Computed values

We ran r2SCAN+rVV10//rev-vdW-DF2 on the reaction Mo(C6H6)2* → Mo(cyclo[CCHCHCHCHCH])(C6H6)* + H* on Mo(321) precovered with 1.2 C6H6 per nm² (1.67 nm² cell) (remark: the same calculation in rev-vdW-DF2 missed its lab check on clean surfaces' barriers; the clean surface was searched harder than the layer; DFT didn't follow the whole path) and found that its TS energy shift, covered minus clean surface, gas-referenced is 0.83 eV.